TiSi2O6 in the amorphous state, reaction Si-O + H2O → Si-OH + H-O of one molecule with one Si-O bond, at one 1.61 Å bond of the attacked SiO4 unit, selected for low transition-state energy, the leaving O bound to 1 Si and 2 Ti at 111° and 138° from the bond by PBE0-D3(BJ) on r²SCAN+rVV10 geometries (remark: the same calculation in r2SCAN+rVV10 missed its lab check on reaction energies; a learned potential made the glass; other bonds change too; the search is unsure in glasses with a metal; the attacked bond doesn't fully break; counted from a lower form of the glass) → reaction energy (from the free gas and the empty glass, negative if favourable) -0.32 eV
the reaction CH4* → CH3* + H* on Rh(211) precovered with 7.5 CH3 per nm², 1.07 nm² cell by optB88-vdW//rev-vdW-DF2 (remark: not checked against measurements) → reaction energy (each species adsorbed separately) 1.07 eV
SiHN(CH3)2(ads) → N(CH3)2(ads) + SiH(ads) on mixed-terminated (Co/Si) CoSi2(110) by RPBE//rev-vdW-DF2 (remark: not checked against measurements) → reaction energy (each species adsorbed separately) -0.26 eV
reaction CN* → C* + N* on Al/Co-terminated CoAl(110) precovered with 4.4 N per nm², slab cell with a surface area of 0.91 nm² by RPBE//rev-vdW-DF2 (remark: not checked against measurements; the program warned about an electronic state; the layer rearranges into a higher form than its reference, and a lower one may exist) → reaction energy (each species adsorbed separately) 1.12 eV
slab of Ge(111) whose top-layer atoms are each capped with one H, etch step (*Ge)GeH2F → *GeF + GeH2(g) (GeH2 leaving), A_cell = 1.25 nm² by RPBE//r²SCAN+rVV10 (remark: r2SCAN+rVV10 missed its lab check on desorption) → reaction energy (to the separated products) 1.74 eV
the reaction SiBr2* → SiBr* + Br* on Sc/Si-terminated ScSi(010) (axes c < a < b) by rev-vdW-DF2 (remark: not checked against measurements; an adsorbate has partly split) → reaction energy (each species adsorbed separately) -1.28 eV
the reaction Al(dmap)Cl* → AlCl* + dmap* on Al-terminated NiAl(100), dmap: 1-dimethylamino-2-propoxide by RPBE//rev-vdW-DF2 (remark: this method puts whole depositions too far uphill) → reaction energy (each species adsorbed separately) -0.35 eV
Ga2O3 in the amorphous state, reaction Ga-O + HBr → Ga-Br + H-O of one molecule with one Ga-O bond, representative scissile bond of 2.01 Å, attacked Ga center 6-fold coordinated by O, departing O 3-fold by Ga, angled 107° and 131° from that bond by rev-vdW-DF2 on r²SCAN+rVV10 geometries (remark: the same calculation in r2SCAN+rVV10 missed its lab check on reaction energies; a learned potential made the glass; other bonds change too; the search is unsure in glasses with a metal; the molecule falls apart with no barrier) → reaction energy (from the free gas and the empty glass, negative if favourable) 1.46 eV
dimer-reconstructed Si(100)-(2×1) surface with each dimer atom capped by one H, etch step (*Si)2SiI2 + I(g) → (*Si)SiI3 + *Si• (I• breaking the Si-Si back bond; once the site has reacted with 1 HI), 1.18 nm² slab cell by HSE06-D3(BJ)//r²SCAN+rVV10 with a ωB97M-V cluster correction (remark: not checked against measurements; its electronic state is in doubt; without the halogen atom's spin-orbit coupling) → reaction energy (from the separated reactants to the product) -0.59 eV
elementary reaction TiF4(ads) + SiCl3(ads) → TiF3(ads) + SiCl3F(ads) on the Si/Ti-terminated (131) surface of C54-TiSi2 in the a < b < c setting by RPBE//rev-vdW-DF2 (remark: this method puts whole depositions too far uphill) → reaction energy (each species adsorbed separately) 0.97 eV
the reaction Cu(P(CH3)3)(acac)* → Cu(CH3C(O)CHC(CH2)O)(P(CH3)3)* + H* on Cu(111), acac: acetylacetonate by optB88-vdW//rev-vdW-DF2 (remark: this method puts whole depositions too far uphill) → reaction energy (each species adsorbed separately) 0.43 eV
the reaction Ti(CH3CH(CH3)O)2* → TiO(CH3CH(CH3)O)* + CH3CHCH3* on N/Ti-terminated TiN(100) by optB88-vdW//rev-vdW-DF2 (remark: this method puts whole depositions too far uphill) → reaction energy (each species adsorbed separately) -0.32 eV